Computed values

[r2SCAN meta-GGA] YHf4S8 [R-3m]: N(E_F) = 0.28 per eV per atom
[r²SCAN+rVV10] triclinic C7H5N3O6 [P-1]: ΔE_f = -0.10 eV atom⁻¹
[HSE06 hybrid DFT] monoclinic BaGeTe3 [C2/m]: theoretical bandgap = 1.00 eV
[r²SCAN+rVV10 shifted to the HSE06 gap] Cs2HBr [R3m]: long-wavelength refractive index = 1.66, high-frequency dielectric constant ε_∞ = 2.77, refractive index at a wavelength of 589 nm = 1.70, Δn(λ → ∞) = 0.015, birefringence at a wavelength of 589 nm = 0.018, Abbe number = 26
[r²SCAN+rVV10] C14H18Cl2N2S2 [P21/c]: density-of-states mass of conduction electrons = 4.4 m_e, conduction band effective density of states N_c at 300 K = 2.3e+20 per cm³, energy separation to the next conduction band = 0.00 eV, hole effective mass = 10 m_e, hole DOS mass m_dh = 10 m_e, valence-band effective DOS at 300 K = 8.1e+20 per cm³
[r²SCAN+rVV10] triclinic C24H18BrCo2KO8 [P-1]: band-gap shift per unit pressure = 85.9 meV/GPa, theoretical band gap volume deformation potential = -1.47 eV, theoretical V(∂E_g^dir/∂V) = -1.47 eV, bulk modulus = 17.1 GPa
[r2SCAN meta-GGA] hexagonal Sc5AlSn3 [P6_3/mcm]: aluminum electric field gradient (V_zz) = -0.33 ×10²¹ V/m², quadrupole asymmetry parameter for aluminum = 0.00, modulus of the aluminum nuclear quadrupole coupling e²Qq/h = 1.18 MHz, highest nuclear quadrupole resonance frequency of aluminum = 0.354 MHz, tin electric field gradient (V_zz) = 8.66 ×10²¹ V/m², quadrupole asymmetry parameter for tin = 1
[r2SCAN meta-GGA] trigonal ordered Mg0.5Zn0.5O [P3m1]: magnesium electric field gradient (V_zz) = 1.71 ×10²¹ V/m², quadrupole asymmetry parameter for magnesium = 0.00, modulus of the magnesium nuclear quadrupole coupling e²Qq/h = 8.21 MHz, highest nuclear quadrupole resonance frequency of magnesium = 2.46 MHz, zinc electric field gradient (V_zz) = -8.23 ×10²¹ V/m², quadrupole asymmetry parameter for zinc = 0.00